α-quartz SiO2(0001) with 9.7 geminal silanols per nm², etch step (*O)2SiF2 + HCl(g) + NH3(g) → (*O)SiClF2 + *OH + NH3(g) (HCl breaking the Si-O back bond, with NH3 as the proton's relay), 1.44 nm² cell by rev-vdW-DF2//r2SCAN+rVV10 (remark: r2SCAN+rVV10 missed its lab check on barriers; a better way to the gas may need less; a higher saddle may lie on the way; a proton is already shared or passed in the adsorbed state; the saddle covers only a later part of the step) → ΔE_overall (maximum of later-state minus earlier-state energy, incl. desorption) 2.18 eV